## IrPt$_{3}$Si$_{4}$ (Pm), neutral missing iridium atom, 32-atom supercell, referenced to the pure elements
r2SCAN results
formation enthalpy: 2.1 eV

## GaBP$_{2}$ (P3m1), (11$\bar{2}$0) surface plane, 5.2 Å thick film
PBEsol results
VBM depth below vacuum: 5.3 eV